tetragonal HfZr3C4 [P4/mmm, No. 123] / PW91 / density of states N(E) averaged over approximately E_F ± 0.2 eV 0.143 states/eV per atom
tetragonal BaCuNiSb2 [I-4m2, No. 119] / GGA-PBEsol / density of states N(E) averaged over approximately E_F ± 0.2 eV 0.426 states/eV per atom
cubic Na2CdGe [F-43m, No. 216] / LDA / density of states N(E) averaged over approximately E_F ± 0.2 eV 0.099 states/eV per atom / arithmetic mean of the Voigt and Reuss shear moduli 18.99 GPa / E_VRH 48.95 GPa / elastic modulus C11 53.85 GPa / elastic modulus C12 31.09 GPa / elastic modulus C44 26.75 GPa
tetragonal Cu2NF [P-4m2, No. 115], under biaxial strain of -2.4% in the (001) plane, other dimensions fixed / GGA-PBEsol / density of states N(E) averaged over approximately E_F ± 0.2 eV 0.314 states/eV per atom / avg. Fermi velocity v_F 3.618 10⁵ m/s
RuOCl2, freestanding sheet, under an in-plane biaxial strain of +2% / WC / density of states N(E) averaged over approximately E_F ± 0.2 eV 0.287 states/eV per atom
orthorhombic ZrMoO4F2 [Pmmm, No. 47] / GGA-PBE / density of states N(E) averaged over approximately E_F ± 0.2 eV 0.235 states/eV per atom
hexagonal Os4HgPb [P-6m2, No. 187] / LDA / density of states N(E) averaged over approximately E_F ± 0.2 eV 1.560 states/eV per atom / largest local spin magnetic moment μ_spin 0.000 μB
orthorhombic Ta2WMo2 [Fmmm, No. 69], +1.6% axial strain along [001] at fixed cross-section / SCAN / density of states N(E) averaged over approximately E_F ± 0.2 eV 0.539 states/eV per atom